{"formula": "tetragonal NaBaNb2O6", "sg": "P4/mmm", "xc": "PBEsol+DMFT at 600 K", "relative DMFT spectral weight of the magnetic ions at the poorer gap edge (taken as 0 for no gap or a gap set by a wide band) [%]": 0.00}
{"formula": "monoclinic Ti6ON5", "sg": "C2/m", "xc": "r2SCAN+DMFT at 600 K", "relative DMFT spectral weight of the magnetic ions at the poorer gap edge (taken as 0 for no gap or a gap set by a wide band) [%]": 0.00}
{"formula": "gamma′-Ni3Ga", "case": "double counting: fixed, bands: pbesol, kelvin: 600", "xc": "PBEsol+DMFT at 600 K with a fixed double counting", "relative DMFT spectral weight of the magnetic ions at the poorer gap edge (taken as 0 for no gap or a gap set by a wide band) [%]": 0.00}
{"formula": "cubic Mn23C6", "sg": "Fm-3m", "xc": "r2SCAN+DMFT at 600 K with a fixed double counting", "relative DMFT spectral weight of the magnetic ions at the poorer gap edge (taken as 0 for no gap or a gap set by a wide band) [%]": 0.00, "average long-lived magnetic moment of the Mn atoms from DMFT [Bohr magnetons]": 0.90}